Calculated properties

InGaZnO<sub>4</sub> (amorphous), Ga atom (bonded to 4 O; 3.91 Å from the defect) (the higher in coupling of 2 such) at an O vacancy (charge 0; the missing O was bonded to 2 Ga and 1 Zn; nearest metals Ga at 1.6 Å, Ga at 1.6 Å, Zn at 2.0 Å, Zn at 3.8 Å and In at 3.8 Å) | LAK on r²SCAN geometries (remark: such values missed their lab check; a learned potential made the glass) | quadrupole coupling C_Q of ⁷¹Ga: 11.5 MHz